When the magnesium-tin pair (MgC–SnC) in cubic diamond (C) (charge +1, spin 1/2, about Cs symmetry, nucleus: Sn with 6 C at 1.97 to 2.31 Å and 1 Mg at 2.26 Å, part of the defect, 1.99 Å from the atom with the most spin) is calculated with r2SCAN on HSE06 geometries (remark: the isotropic part lacks core polarization), the ¹¹⁹Sn isotropic hyperfine parameter is 721 MHz and the axial component b of the tin-119 hyperfine tensor (A∥ = A_iso + 2b) is -45.3 MHz.

When a scandium atom occupying a tin lattice site (ScSn) in rutile SnO₂ (space group P4₂/mnm) (charge +1, spin 1, about C2v symmetry, nucleus: Sn with 6 O at 2.06 to 2.08 Å, 3.61 Å from the atom with the most spin, mean of 4 alike) is calculated with DD-PBE0 on HSE06 geometries (remark: the isotropic part lacks core polarization), the ¹¹⁹Sn isotropic hyperfine parameter is 11.8 MHz and the axial component b of the tin-119 hyperfine tensor (A∥ = A_iso + 2b) is -0.64 MHz.

When the fluorine-tin pair (FO–SnHf) in monoclinic HfO₂ (space group P2₁/c) (charge 0, spin 1/2, on the O site with 3 Hf at a mean 2.08 Å, about C1 symmetry, nucleus: Sn with 5 O at 2.05 to 2.32 Å and 1 F at 2.34 Å, part of the defect and with the most spin) is calculated with DD-PBE0 on HSE06 geometries (remark: this charge is never the stable one; the isotropic part lacks core polarization), the ¹¹⁹Sn isotropic hyperfine parameter is -25301 MHz and the axial component b of the tin-119 hyperfine tensor (A∥ = A_iso + 2b) is -94.1 MHz.